Computed values

With r2SCAN, we obtain for La<sub>2</sub>CdGe<sub>3</sub> (Pnma) a bulk modulus of 68 GPa. Calculations on PdGe<sub>2</sub> (Pnnm) with r2SCAN yield a bulk modulus of 112 GPa.